DFT results

formula, space group, case, method, valence-band deformation potential [eV]
ScCdCuTl2Te4, "P3m1, No. 156", "temperature: 600, bands: hse06, carriers: holes, doping: 19", "strained cells' levels (r²SCAN, without spin-orbit coupling)", 2.7
MgGe3Te4, "R3m, No. 160", "temperature: 600, bands: hse06, carriers: holes, doping: 19", "strained cells' levels (r²SCAN, without spin-orbit coupling)", 2.1
Ag3Sn2Ge3P6, I-43m, "temperature: 600, bands: hse06, carriers: holes, doping: 19", "strained cells' levels (r²SCAN, without spin-orbit coupling)", 3.9
Au3Ag3Ge4Si6P12, "R3m, No. 160", "temperature: 900, bands: hse06, carriers: holes, doping: 19", "strained cells' levels (r²SCAN, without spin-orbit coupling)", 2.7
thallium bismuth ditelluride (TlBiTe2), "R3m, No. 160", "temperature: 300, bands: hse06, carriers: holes, doping: 19", "strained cells' levels (r²SCAN, without spin-orbit coupling)", 5.2
OsW2Te4 (osmium tungsten telluride), "P-1, No. 2", "temperature: 600, bands: hse06, carriers: holes, doping: 19", "strained cells' levels (r²SCAN, without spin-orbit coupling)", 1.7
Cu2AuVSe4, P-42m, "temperature: 600, bands: hse06, carriers: holes, doping: 19", "strained cells' levels (r²SCAN, without spin-orbit coupling)", 1.1
arsenic(III) telluride (As2Te3), "Pnn2, No. 34", "temperature: 300, bands: hse06, carriers: holes, doping: 19", "strained cells' levels (r²SCAN, without spin-orbit coupling)", 2.2
Al2Ga2Au3CuTe8, "P-4, No. 81", "temperature: 600, bands: hse06, carriers: holes, doping: 19", "strained cells' levels (r²SCAN, without spin-orbit coupling)", 1.9
AuAlSnTe4 (gold aluminum tin telluride), "C2, No. 5", -, "strained cells' levels (r²SCAN, without spin-orbit coupling)", 1.9
Y3InSe6 (yttrium indium selenide), "Cmc21, No. 36", -, "strained cells' levels (r²SCAN, without spin-orbit coupling)", 2.6
AlGaAuCuTe4, "I-4, No. 82", "temperature: 600, bands: hse06, carriers: holes, doping: 19", "strained cells' levels (r²SCAN, without spin-orbit coupling)", 1.9